Compound  System  Method  Length of the new Ni-O bond in the product [Å]
α-cristobalite SiO2(101) with 4.9 single silanols per nm²  reaction O-Ni(acac)* + H2O + H2O → O-Ni(OH)* + Hacac + H2O (co-reactant's ligand exchange; following O-H* + Ni(acac)2 → O-Ni(acac)* + Hacac; the grafted Ni is bonded to one O and one OH of the surface), 1.63 nm² cell  r2SCAN+rVV10  1.80